Simulation summary

Q: What does r2SCAN+rVV10 give for NiPt3Si4Ge4 (P4/mmm) (remark: doubtful: it includes the strain energy of another functional's geometry)?
A: The excess enthalpy over a mechanical mixture of P4/mmm NiSiGe and P4/mmm PtSiGe is 11.96 meV/atom.